a mean-field microkinetic model on r2SCAN+rVV10//rev-vdW-DF2 (worse than guessing on published processes) run on thermal ALD of Mo on Mo(321) from MoO2Cl2, then Al(CH3)3, doses: 10 Pa for 2 s then 100 Pa for 10 s, with 5 s purges (remark: this model missed its lab check; every site acts as a step edge in the model; saturation is unsure, as dense layers rebuild the surface; no growth of Mo, with solid C favoured; that may be false, as this functional puts deposition too far uphill; not yet steady) finished: net number of Mo atoms deposited per unit area per cycle at 200 °C = 0.020 atoms/nm²